Calculations on β-Al0.25Ga1.75O3/β-AlIn0.25Ga0.75O3 on β-Ga2O3(001) with a dielectric-dependent hybrid with spin–orbit coupling yield a CBO (β-AlIn0.25Ga0.75O3 relative to β-Al0.25Ga1.75O3) of 0.362 eV, a calculated bandgap of β-Al0.25Ga1.75O3 of 5.23 eV and a calculated bandgap of β-AlIn0.25Ga0.75O3 of 5.71 eV. Calculations on the In0.25Al0.375Ga0.375As–In0.4375Ga0.5625As0.5625P0.4375 heterointerface, strained to InP (110) with HSE06 with spin–orbit coupling yield a CBO (In0.4375Ga0.5625As0.5625P0.4375 relative to In0.25Al0.375Ga0.375As) of -0.242 eV, a VBO (In0.25Al0.375Ga0.375As relative to In0.4375Ga0.5625As0.5625P0.4375) of -0.0190 eV, a calculated bandgap of In0.25Al0.375Ga0.375As of 1.11 eV and a calculated bandgap of In0.4375Ga0.5625As0.5625P0.4375 of 0.844 eV. With HSE06 with spin–orbit coupling, we obtain for the AlAs–ZnCdS (Zn content 68.75%) heterointerface, strained to GaAs (110) (remark: this method failed a lab check: barrier for electrons) a CBO (Zn0.6875Cd0.3125S relative to AlAs) of -0.475 eV. Calculations on AlAs0.6875Sb0.3125/In0.25Al0.5625Ga0.1875As on InP(001) with HSE06 with spin–orbit coupling yield a CBO (In0.25Al0.5625Ga0.1875As relative to AlAs0.6875Sb0.3125) of -0.152 eV, a VBO (AlAs0.6875Sb0.3125 relative to In0.25Al0.5625Ga0.1875As) of 0.115 eV, a calculated bandgap of AlAs0.6875Sb0.3125 of 1.52 eV and a calculated bandgap of In0.25Al0.5625Ga0.1875As of 1.49 eV. Calculations on the InGaAs (In content 56.25%)–InAlAs (In content 56.25%) heterointerface, strained to InP (001) with HSE06 with spin–orbit coupling yield a CBO (In0.5625Al0.4375As relative to In0.5625Ga0.4375As) of 0.456 eV, a VBO (In0.5625Ga0.4375As relative to In0.5625Al0.4375As) of 0.236 eV, a calculated bandgap of In0.5625Ga0.4375As of 0.601 eV and a calculated bandgap of In0.5625Al0.4375As of 1.29 eV. With HSE06 with spin–orbit coupling, we obtain for the SiGe (Ge content 68.75%)–Ge heterointerface, strained to Si0.625Ge0.375 (001) a CBO (Ge relative to Si0.3125Ge0.6875) of 0.145 eV, a VBO (Si0.3125Ge0.6875 relative to Ge) of -0.329 eV, a calculated bandgap of Si0.3125Ge0.6875 of 0.833 eV and a calculated bandgap of Ge of 0.649 eV. Calculations on the AlGaAs (Al content 12.5%)–GaAs heterointerface, strained to AlAs (001) with HSE06 with spin–orbit coupling yield a CBO (GaAs relative to Al0.125Ga0.875As) of -0.0610 eV, a VBO (Al0.125Ga0.875As relative to GaAs) of -0.0770 eV, a calculated bandgap of Al0.125Ga0.875As of 1.41 eV and a calculated bandgap of GaAs of 1.27 eV. With HSE06 with spin–orbit coupling, we obtain for GaSb/In0.6875Al0.3125As on GaSb(001) a CBO (In0.6875Al0.3125As relative to GaSb) of -0.494 eV, a VBO (GaSb relative to In0.6875Al0.3125As) of 0.609 eV, a calculated bandgap of GaSb of 0.589 eV and a calculated bandgap of In0.6875Al0.3125As of 0.704 eV. Calculations on AlAs0.9375Sb0.0625/In0.375Al0.625As on AlAs0.9375Sb0.0625(001) with HSE06 with spin–orbit coupling yield a CBO (In0.375Al0.625As relative to AlAs0.9375Sb0.0625) of 0.125 eV, a VBO (AlAs0.9375Sb0.0625 relative to In0.375Al0.625As) of -0.195 eV, a calculated bandgap of AlAs0.9375Sb0.0625 of 1.86 eV and a calculated bandgap of In0.375Al0.625As of 1.78 eV. With a dielectric-dependent hybrid with spin–orbit coupling, we obtain for the AgTa0.25Sb0.75O3–PbSn0.25Ti0.75O3 heterointerface, strained to AgTa0.25Sb0.75O3 (001) (remark: this method failed a lab check: barrier for electrons) a CBO (PbSn0.25Ti0.75O3 relative to AgTa0.25Sb0.75O3) of 0.893 eV. With HSE06 with spin–orbit coupling, we obtain for the SiGe (Ge content 50%)–SiGe (Ge content 96.875%) heterointerface, strained to Si0.5Ge0.5 (001) a CBO (Si0.03125Ge0.96875 relative to Si0.5Ge0.5) of 0.243 eV, a VBO (Si0.5Ge0.5 relative to Si0.03125Ge0.96875) of -0.492 eV, a calculated bandgap of Si0.5Ge0.5 of 0.968 eV and a calculated bandgap of Si0.03125Ge0.96875 of 0.719 eV. Calculations on the InAsP (P content 62.5%)–InGaP (In content 93.75%) heterointerface, strained to InP (001) with HSE06 with spin–orbit coupling yield a CBO (In0.9375Ga0.0625P relative to InAs0.375P0.625) of 0.174 eV, a VBO (InAs0.375P0.625 relative to In0.9375Ga0.0625P) of 0.235 eV, a calculated bandgap of InAs0.375P0.625 of 0.956 eV and a calculated bandgap of In0.9375Ga0.0625P of 1.36 eV. Calculations on the GaSb–GaPSb (Sb content 62.5%) heterointerface, strained to GaP0.1875Sb0.8125 (001) with HSE06 with spin–orbit coupling yield a CBO (GaP0.375Sb0.625 relative to GaSb) of -0.202 eV, a VBO (GaSb relative to GaP0.375Sb0.625) of 0.286 eV, a calculated bandgap of GaSb of 0.690 eV and a calculated bandgap of GaP0.375Sb0.625 of 0.775 eV. With HSE06 with spin–orbit coupling, we obtain for the GaAsP (P content 25%)–Al0.25Ga0.75As0.25P0.75 heterointerface, strained to GaAs (001) a CBO (Al0.25Ga0.75As0.25P0.75 relative to GaAs0.75P0.25) of -0.0540 eV, a VBO (GaAs0.75P0.25 relative to Al0.25Ga0.75As0.25P0.75) of 0.283 eV, a calculated bandgap of GaAs0.75P0.25 of 1.51 eV and a calculated bandgap of Al0.25Ga0.75As0.25P0.75 of 1.74 eV. With HSE06 with spin–orbit coupling, we obtain for AlSb/InAs0.4375P0.5625 on InAs0.4375P0.5625(001) a CBO (InAs0.4375P0.5625 relative to AlSb) of -0.939 eV, a VBO (AlSb relative to InAs0.4375P0.5625) of 0.584 eV, a calculated bandgap of AlSb of 1.23 eV and a calculated bandgap of InAs0.4375P0.5625 of 0.876 eV. With HSE06 with spin–orbit coupling, we obtain for the Ge–AlAsP (P content 25%) heterointerface, strained to Ge (110) (remark: this method failed a lab check: barrier for electrons) a CBO (AlAs0.75P0.25 relative to Ge) of -0.0760 eV. With HSE06 with spin–orbit coupling, we obtain for the GaAsSb (Sb content 18.75%)–AlPSb (Sb content 43.75%) heterointerface, strained to GaAs (001) a CBO (AlP0.5625Sb0.4375 relative to GaAs0.8125Sb0.1875) of -0.0606 eV, a VBO (GaAs0.8125Sb0.1875 relative to AlP0.5625Sb0.4375) of 0.305 eV, a calculated bandgap of GaAs0.8125Sb0.1875 of 0.989 eV and a calculated bandgap of AlP0.5625Sb0.4375 of 1.23 eV. Calculations on In0.25Ga0.75As0.0625P0.9375/In0.25Al0.75As0.1875P0.8125 on In0.125Al0.875As(110) with HSE06 with spin–orbit coupling yield a CBO (In0.25Al0.75As0.1875P0.8125 relative to In0.25Ga0.75As0.0625P0.9375) of 0.0662 eV, a VBO (In0.25Ga0.75As0.0625P0.9375 relative to In0.25Al0.75As0.1875P0.8125) of 0.360 eV, a calculated bandgap of In0.25Ga0.75As0.0625P0.9375 of 1.61 eV and a calculated bandgap of In0.25Al0.75As0.1875P0.8125 of 2.04 eV. Calculations on the In0.9375Al0.0625As0.9375Sb0.0625–In0.4375Al0.5625As0.75Sb0.25 heterointerface, strained to GaSb (001) with HSE06 with spin–orbit coupling yield a CBO (In0.4375Al0.5625As0.75Sb0.25 relative to In0.9375Al0.0625As0.9375Sb0.0625) of 0.671 eV, a VBO (In0.9375Al0.0625As0.9375Sb0.0625 relative to In0.4375Al0.5625As0.75Sb0.25) of 0.00408 eV, a calculated bandgap of In0.9375Al0.0625As0.9375Sb0.0625 of 0.298 eV and a calculated bandgap of In0.4375Al0.5625As0.75Sb0.25 of 0.973 eV. Calculations on β-Al0.75Ga1.25O3/β-AlIn0.25Ga0.75O3 on β-Al0.75Ga1.25O3(−201) with a dielectric-dependent hybrid with spin–orbit coupling yield a CBO (β-AlIn0.25Ga0.75O3 relative to β-Al0.75Ga1.25O3) of 0.00950 eV, a calculated bandgap of β-Al0.75Ga1.25O3 of 5.95 eV and a calculated bandgap of β-AlIn0.25Ga0.75O3 of 5.83 eV. Calculations on the Ge–SiGe (Ge content 34.375%) heterointerface, strained to Si0.3125Ge0.6875 (001) with HSE06 with spin–orbit coupling yield a CBO (Si0.65625Ge0.34375 relative to Ge) of -0.421 eV, a VBO (Ge relative to Si0.65625Ge0.34375) of 0.519 eV, a calculated bandgap of Ge of 0.699 eV and a calculated bandgap of Si0.65625Ge0.34375 of 0.798 eV. Calculations on the In0.5Ga0.5As0.5625Sb0.4375–InGaSb (In content 50%) heterointerface, strained to GaSb (001) with HSE06 with spin–orbit coupling yield a CBO (In0.5Ga0.5Sb relative to In0.5Ga0.5As0.5625Sb0.4375) of 0.486 eV, a VBO (In0.5Ga0.5As0.5625Sb0.4375 relative to In0.5Ga0.5Sb) of -0.398 eV, a calculated bandgap of In0.5Ga0.5As0.5625Sb0.4375 of 0.241 eV and a calculated bandgap of In0.5Ga0.5Sb of 0.328 eV. With a dielectric-dependent hybrid with spin–orbit coupling, we obtain for the SrZrO3–LaScO3 heterointerface, strained to LaScO3 (001) (remark: this method failed a lab check: barrier for electrons) a CBO (LaScO3 relative to SrZrO3) of 0.803 eV. Calculations on In0.1875Ga0.8125As/Al0.5625Ga0.4375As on GaAs(001) with HSE06 with spin–orbit coupling yield a CBO (Al0.5625Ga0.4375As relative to In0.1875Ga0.8125As) of 0.517 eV, a VBO (In0.1875Ga0.8125As relative to Al0.5625Ga0.4375As) of 0.405 eV, a calculated bandgap of In0.1875Ga0.8125As of 1.03 eV and a calculated bandgap of Al0.5625Ga0.4375As of 1.96 eV.